First-principles data

- Li2SiTe3 (space group Cmc21): HSE06 hybrid DFT calculated band gap 2.03 eV
- LaC3O (space group P-3m1, trigonal): r²SCAN+rVV10 bulk modulus 167 GPa
- LaBi3O9 (space group P-31m): r²SCAN+rVV10 net magnetic moment 0.00 μB per atom
- Tm3AlO6 (space group P21/c, monoclinic): r2SCAN meta-GGA formation energy -3.75 eV per atom